GaAl3BAs5 (R3m) by DD-RSH-CAM => calculated max. energy gap near E_F 0.905 eV, calculated HOMO-LUMO gap 0.905 eV
Zr2V3Al (R-3m) by DFT (PBEsol) => B_0 141 GPa
Al2CS (P-4m2), point defect Hg_Al, 1 of 16 replaced by DFT (r2SCAN) => ΔE_sub 3.91 eV
TaW4Mo4 (I4/mmm), (100) surface, 18.9 Å film by DFT (r2SCAN) => calculated band gap 0.00 eV
MgY2O4 (Imma), Hf substituting for Y (6-fold site), 1 in 8 by DFT (PBEsol) (remark: doubtful) => total spin magnetic moment of the cell 0.118 μB, maximum spin magnetic moment on a single atom 0.014 μB
Hf2Ge (I4/mcm), (100) surface plane, film 6.5 angstroms in thickness by DFT (PBEsol) => work function φ 3.16 eV
In4AlN5 (Cm) by r2SCAN+D3(BJ) => electron effective mass 0.07 m_0
BeAg2SiSe4 (I-4), point defect Mn_Ag (site 1 of 2), with 25% manganese by hybrid DFT (HSE06) (remark: doubtful: the moment doesn't fit the electron count, so bands are partly filled on this k-mesh) => calculated max. energy gap near E_F 2.046 eV, calculated HOMO-LUMO gap 0.000 eV, total spin magnetic moment of the cell 4.25 μB, maximum spin magnetic moment on a single atom 4.314 μB
CaTiN2 (Pmmn), point defect P_N (6-fold site), 1 of 16 replaced by PET-OMat-S+D3(BJ) (machine-learned potential) => ΔE_sub 1.50 eV
Zr10Ga6N (P-31m) by DFT (PBEsol) => softest optical mode frequency at q = 0 (negative if unstable) 52.50 cm⁻¹
Cs2SrSn2S4 (C2/m), Tl substituting for Sn, 1 in 6 by DFT (PBEsol) => ΔE_sub 0.58 eV
Co2CuAl3 (P4/mmm), (110) surface plane, film 10.0 angstroms in thickness by MACE-MPA-0 (machine-learned potential) => γ_surf 1.68 J/m2
AgCuZnSnSe4 (I-4), Bi substituting for Sn, 1 in 4 by DFT (r2SCAN) => cell parameter a 5.869 Å, lattice parameter c 11.60 Å, average distance from the dopant site to its 4 nearest neighbors 2.764 Å, change in average atomic volume 1.254 %
La2PtSe (P63/mmc), (11-20) surface, 10.3 Å film by DFT (r2SCAN) => work function φ 2.80 eV
beta-As2Te3 (R-3m) by r2SCAN+D3(BJ) (remark: doubtful: the gap is so narrow that the bands may be inverted) => electron effective mass 0.06 m_0 [experimental value: As2Te3 (C2/m): electron mass 0.36 m_e (300 K)]
Cr2Hf2C3 (C2/m) by DFT (r2SCAN) => softest optical mode frequency at q = 0 (negative if unstable) 127.5 cm⁻¹